Computed values

## *SiCl₂N(CH₃)₂ → *N(CH₃)₂ + *SiCl₂ on the Si-terminated (101̄2) facet of TaSi₂
rev-vdW-DF2 results
remark: the barrier may be far too high, as the path may not begin at the reactant's lowest pose
length of the breaking N-Si bond in the transition state: 2.78 Å
ν_imag of the transition state (magnitude, slab frozen): 126 cm⁻¹
Q_ads^TS (Bader, net): -0.97 e
zero-point energy contribution to the forward activation barrier: -0.06 eV